DFT results

PBE predicts that Al$_{3}$AsSb$_{2}$ [I$\bar{4}$m2] has a hole effective mass m$_{h}$* harmonically averaged over directions of 0.185 m_0.
PBEsol gives B1 MgTe a hole effective mass m$_{h}$* harmonically averaged over directions of 0.436 m_0, a Hill-averaged shear modulus G$_{H}$ of 33.16 GPa, a modulus of elasticity (Hill average) of 81.58 GPa, a Poisson's ratio (Voigt–Reuss–Hill average) of 0.230, a longitudinal acoustic velocity (polycrystalline average) of 4.395 km/s and a transverse sound velocity v$_{t}$ of the polycrystalline aggregate of 2.602 km/s.
rev-vdW-DF2 gives BaCdF$_{4}$ [R$\bar{3}$m] (remark: doubtful) a hole effective mass m$_{h}$* harmonically averaged over directions of 5.491 m_0.
LDA predicts that ScZnInO$_{4}$ [R3m] has a hole effective mass m$_{h}$* harmonically averaged over directions of 1.841 m_0.
PBE+U gives MgCd$_{2}$Zn$_{3}$Se$_{6}$ [P31m] (under uniaxial strain of +2.4% in the [1$\bar{1}$00] direction) a hole effective mass m$_{h}$* harmonically averaged over directions of 0.355 m_0.
PBE predicts that Lu$_{2}$CaS$_{4}$ [Fd$\bar{3}$m] (remark: doubtful) has a hole effective mass m$_{h}$* harmonically averaged over directions of 0.830 m_0.
r2SCAN+D3(BJ) gives Rb$_{4}$CdAsP [R3m] a hole effective mass m$_{h}$* harmonically averaged over directions of 2.029 m_0.
r2SCAN+D3(BJ) predicts that Ga$_{4}$As$_{3}$P [Cm] (-1% (001) biaxial strain) has a hole effective mass m$_{h}$* harmonically averaged over directions of 0.204 m_0, a strain energy per atom of 2.080 meV per atom and a ⟨σ$_{∥}$⟩ (tension positive) of -1.560 GPa.
GLLB-SC gives Cu2InAlSe4 [P-3m1] (+2.25% uniaxial strain along [11-20], other dimensions held) a hole effective mass m$_{h}$* harmonically averaged over directions of 0.662 m_0.
LDA (VWN) predicts that Y$_{6}$ScInN$_{8}$ [R$\bar{3}$m] has a hole effective mass m$_{h}$* harmonically averaged over directions of 0.633 m_0.
PBE predicts that SrPbSn2O6 [I-42m] has a hole effective mass m$_{h}$* harmonically averaged over directions of 1.291 m_0.
PBEsol gives Y$_{2}$TaNbO$_{8}$ [P2] a hole effective mass m$_{h}$* harmonically averaged over directions of 1.761 m_0.
r²SCAN gives cubic BaTiO3 [Pm-3m] (+1.5% uniaxial strain along [110]) a hole effective mass m$_{h}$* harmonically averaged over directions of 1.129 m_0.
r²SCAN predicts that Na$_{4}$FeO$_{3}$ [Cc] (remark: doubtful) has a hole effective mass m$_{h}$* harmonically averaged over directions of 2.827 m_0.
WC predicts that Sc$_{2}$GaN$_{3}$ [P$\bar{3}$m1] (lattice fixed to that of Sc$_{2}$AlN$_{3}$) has a hole effective mass m$_{h}$* harmonically averaged over directions of 0.557 m_0.
r²SCAN gives SnSi3C4 [Amm2] (-0.8% uniaxial strain along [100]) a hole effective mass m$_{h}$* harmonically averaged over directions of 0.453 m_0, a strain energy per atom of 0.971 meV per atom and a uniaxial tensile stress (negative in compression) of -3.220 GPa.